a-InGaZnO (In:Ga:Zn = 10:1:1), In atom (bonded to 5 O; to 6 O without the defect; 2.29 Å from the defect) at an O vacancy (charge 0; the missing O was bonded to 3 In; nearest metals In at 1.8 Å, In at 2.3 Å, In at 2.3 Å, In at 3.1 Å and In at 3.6 Å)
functional: LAK on r2SCAN geometries
remark: such values missed their lab check, which had only other elements; a learned potential made the glass; it may ionize in a larger cell
¹¹⁵In quadrupolar coupling constant C_Q: 340 MHz